Formula	Case	Functional	Remark	Result
RhCl3 adsorbed on Rh(111) already carrying 9.9 Si adatoms per square nanometre	surface cell area 1.01 nm²	optB88-vdW//rev-vdW-DF2	the same calculation in rev-vdW-DF2 missed its lab check on clean surfaces; a bond is so stretched that an adsorbate may be little more than its pieces; it may split as it lands	adsorption energy E_ads (negative = bound) -6.44 eV
Mo(CO)6 on a chlorinated rutile TiO2(110) slab with 2.6 terminal and 2.6 bridging Cl per square nanometre	0.87 intact molecules per nm²	rev-vdW-DF2//r²SCAN+rVV10	not checked against measurements; depends on the slab's thickness	adsorption energy (negative if bound) -0.68 eV
Ni(iPr-dad)2 adsorbed on Al/Ni-terminated NiAl(110) precovered with 0.6 iPr-dad per nm²	1.64 nm² cell, iPr-dad: 1,4-diisopropyl-1,4-diazabutadiene	RPBE//rev-vdW-DF2	the same calculation in rev-vdW-DF2 missed its lab check on clean surfaces	adsorption energy E_ads (negative = bound) 0.61 eV; adsorption energy relative to that on the clean surface (positive = destabilized) 0.16 eV
GaMe3 adsorbed on bare TaC(100)	coverage 0.78 per nm², intact	vdW-DF2	the same calculation in r2SCAN+rVV10 missed its lab check	adsorption energy (negative if bound) -0.61 eV
hexafluoroacetylacetone (enol) adsorbed on a free monolayer of h-BN	coverage 0.74 per nm², intact	ωB97M-V//r²SCAN+rVV10	not checked against measurements	adsorption energy (negative if bound) -0.65 eV
BCl3 adsorbed on α-quartz SiO2(0001) with 9.7 F per nm²	coverage 0.70 per nm², intact	r²SCAN+rVV10	not checked against measurements	adsorption energy (negative if bound) -0.29 eV
RuCp2 adsorbed on Ru(10-15) precovered with 8.9 CO per nm²	surface cell area 1.69 nm²	rev-vdW-DF2	this method missed its lab check on clean surfaces; an adsorbate's ring lies on the surface, and has nearly left its metal	adsorption energy E_ads (negative = bound) -1.83 eV
Si2H6 adsorbed on Mo(321) already carrying 5.4 Si adatoms per square nanometre	surface cell area 1.11 nm²	RPBE//rev-vdW-DF2	the same calculation in rev-vdW-DF2 missed its lab check on clean surfaces; an adsorbate has partly split; it may split as it lands	adsorption energy E_ads (negative = bound) -1.81 eV
CH3 adsorbed on Si-terminated NbSi2(10-12) precovered with 7.8 CH3 per nm²	surface cell area 1.53 nm²	rev-vdW-DF2	this method missed its lab check on clean surfaces; the surface itself rearranges; the layer rearranges into a higher form than its reference, and a lower one may exist; may include a further rebuilding of the surface	adsorption energy E_ads (negative = bound) -1.67 eV; adsorption energy relative to that on the clean surface (positive = destabilized) 0.88 eV
adsorbed CF2 on Ge(110):H with every surface Ge site bearing one H	0.74 intact molecules per nm²	RPBE-D3//r²SCAN+rVV10	not checked against measurements; at best metastable, as a reacted form is lower in r2SCAN+rVV10	adsorption energy (negative if bound) -0.33 eV
Ti(CH3)Cl3 adsorbed on the N(CH3)2-precovered, Si-terminated C54-TiSi2(111) surface (3.7 N(CH3)2/nm²)	surface cell area 1.36 nm²	optB88-vdW//rev-vdW-DF2	the same calculation in rev-vdW-DF2 missed its lab check on clean surfaces	adsorption energy E_ads (negative = bound) -0.74 eV
NH3 on Ir(100)	-	optB88-vdW//rev-vdW-DF2	the same calculation in rev-vdW-DF2 missed its lab check	adsorption energy E_ads (negative = bound) -1.37 eV